1. GaAl<sub>4</sub>PAs<sub>4</sub> [Imm2], at 6 GPa: r2SCAN+SOC atomic volume 21 Å3/atom
2. BaCaAs<sub>2</sub> [P-6m2], -2% uniaxial strain along [1-100]: PET-OMat-S+D3(BJ) (machine-learned potential) E<sub>strained</sub> − E<sub>unstrained</sub> 1.393 meV atom⁻¹, uniaxial tensile stress (negative in compression) -0.754 GPa
3. Sr<sub>2</sub>ZrO<sub>3</sub>F<sub>2</sub> [P4/nmm], on the lattice of Sr2TiO3F2: PBEsol+U calculated electronic band gap 3.8 eV
4. BeZnSe<sub>2</sub> [R3m]: TM (remark: doubtful: the cell isn't fully relaxed) calculated electronic band gap 2.4 eV
5. ZrNb<sub>2</sub>C<sub>2</sub> [R-3m], on the lattice of TaNb2C2: PBEsol resistivity ρ at 300 K 22 μΩ-cm
6. Y<sub>3</sub>IrPd<sub>2</sub>Al<sub>3</sub> [P-62m]: PBEsol calculated electronic band gap 0.0 eV
7. MoFe<sub>2</sub>Al [Fm-3m]: r2SCAN (remark: not the ground state; doubtful) formation energy 0.0 eV atom⁻¹
8. LiInTe2 [P-3m1]: LDA atomic volume 25 Å3/atom
9. Pt3Au6ZnHg2 [Cmm2], -1% biaxial strain in the (100) plane: r2SCAN softest optical mode frequency at q = 0 (negative if unstable) 40.40 cm^-1
10. Ca<sub>2</sub>HgPb [Fm-3m], on the lattice of Ca2HgGe: PBEsol softest optical mode frequency at q = 0 (negative if unstable) 66.47 cm^-1
11. Hf<sub>2</sub>C [R-3m]: r2SCAN C<sub>13</sub> 67.03 GPa, C<sub>33</sub> 258.1 GPa, C<sub>44</sub> 30.10 GPa, ν (Hill average) 0.326, longitudinal wave velocity of the polycrystalline aggregate 4.138 km/s, v<sub>t</sub> (polycrystal) 2.103 km/s
12. Li<sub>2</sub>Ag<sub>2</sub>TiS<sub>4</sub> [C222]: HSE12s+SOC (remark: without LO-TO splitting) maximum zone-center phonon frequency (no LO-TO splitting) 443 cm^-1
13. yttrium oxysulfide [P6<sub>3</sub>/mmc]: r2SCAN atomic volume 17 Å3/atom
14. Na<sub>3</sub>GaP<sub>2</sub>O<sub>8</sub> [C2/m]: PBEsol calculated electronic band gap 4.0 eV
15. Al5N4P [I-4m2]: HSE06 atomic volume 12 Å3/atom
16. Y3CuSnSe7 [P6_3, no. 173]: LDA calculated electronic band gap 1.0 eV